First-principles data

formula	symmetry	case	functional	remark	defect formation energy [eV]
Ag6InZn	P4/mmm, No. 123	neutral In-site vacancy, 32-atom supercell, elemental reference states	DFT (PBE)	-	0.8
cubic Li3Bi	Fm-3m	neutral Bi vacancy, 32-atom cell, Li-rich	DFT (PBEsol)	-	0.9
polar orthorhombic zirconium oxide	-	neutral O-site vacancy (3-fold site), supercell of 24 atoms, under zirconium-rich conditions	DFT (PBEsol)	-	0.9
CdSe2Zn	P3m1, No. 156	neutral Se-site vacancy (next to 4 Cd), 32-atom supercell, elemental reference states	PET-OMat-S (machine-learned potential)	-	2.5
Mn2FeSSe2	P3m1	neutral Se vacancy (next to 3 Fe and 3 Mn), 24-atom cell, from the pure elements	WC	doubtful: it includes the strain energy of another functional's geometry	2.1
CuO2Sn	Pm, No. 6	neutral O-site vacancy (site 1 of 6), 24-atom supercell, elemental reference states	DFT (PBE)	-	2.4
Al2As5BIn2	P1, No. 1	neutral As-on-Al antisite (site 2 of 2), 30-atom supercell, elemental reference states	MACE-MPA-0+D3(BJ) (machine-learned potential)	-	1.6
AsCl2CsSr2	P-6m2, No. 187	neutral Sr-on-Cs antisite, 24-atom supercell, elemental reference states	DFT (PBEsol)	-	1.2